magnesium mercury zinc selenide (MgHg₂Zn₂Se₅) in I4̄m2, #119, Ca substitutional on Mg (CaMg), 1 of 5 replaced by DFT (r2SCAN) → ΔE_sub -0.85 eV
PdAl₃ intermetallic in Pnma, #62, Ge substitutional on Al (GeAl) (9-fold site), 1 of 24 replaced by DFT-PBEsol → ΔE_sub 0.47 eV
FePd₈CuNi intermetallic in Cm, #8 by r2SCAN+rVV10 → net magnetic moment μ 0.62 μ_B/atom
In2Te5(II) in C2/c, sheet, 2 layers by HSE06+D3(BJ) → calculated E_g 1.49 eV
tungsten phosphide (WP₄) in C2/c, #15, Te substitutional on P (TeP) (next to 2 P and 2 W), 1 of 24 replaced by HSE12 → DOS near E_F (about ±0.4 eV) 0.134 states/eV per atom
LaRhAl₅ intermetallic in P4/mmm, #123, Ga substitutional on Al (GaAl) (3-fold site), 1 of 20 replaced by hybrid DFT (HSE06) → ΔE_sub 0.05 eV
Co₅IrPd₆ intermetallic in P3m1, #156, middle dopant pair by DFT-PBEsol → DOS near E_F (about ±0.4 eV) 1.139 states/eV per atom, spin polarisation near the Fermi level -41.67 %, net μ_spin per cell 23.97 Bohr magnetons, largest on-site spin moment 2.010 Bohr magnetons, energy change ΔE on forming the pair from isolated defects 0.077 eV
nickel platinum fluoride (Ni₂PtF₈) in C2/m, #12 by DFT (r2SCAN) (remark: not the ground state; doubtful) → hole conductivity effective mass (directional harmonic mean) 7.027 mₑ
magnesium nickel silicide (Mg₂NiSi) in P6₃/mmc, #194, (112̄0) surface plane, thickness t = 10.2 Å by DFT (r2SCAN) (remark: doubtful) → DOS near E_F (about ±0.2 eV) 0.245 states/eV per atom
NbW₂S₃Te₂Se in Cm, #8 by MACE-MPA-0 (machine-learned potential) (remark: doubtful: it includes the strain energy of another functional's geometry) → formation energy -0.57 eV/atom
Zr₃Sn intermetallic in Cmcm, #63, (0 0 1) surface plane, thickness t = 10.3 Å by hybrid DFT (HSE06) → calculated E_g 0.00 eV [experiment: bulk Zr3Sn (A15, Pm-3n): band gap = 0 eV (a metal, no gap)]
MgPt₂In intermetallic in P4/mmm, #123, Pb substitutional on In (PbIn), 1 of 8 replaced by hybrid DFT (HSE06) → ΔE_sub 1.40 eV
SrCa₅Zn₆ intermetallic in Cmmm, #65, (0 1 0) surface plane, thickness t = 7.8 Å by hybrid DFT (HSE06) → calculated E_g 0.00 eV
CuAgAl2STe3 in P1 by DFT (r2SCAN) → B_0 57 GPa
HfZrAs₂S₂ in Imm2, #44 by optB88-vdW (remark: doubtful: it includes the strain energy of another functional's geometry) → formation energy -1.36 eV/atom
CsTiSeS2 in P-1, (110) surface, 13.7 Å film by SCAN+rVV10 → calculated E_g 0.52 eV